First-principles data

Within DFT (LDA), MgScYAl (F-43m) is found to have a volume per atom of 21 Å^3/atom.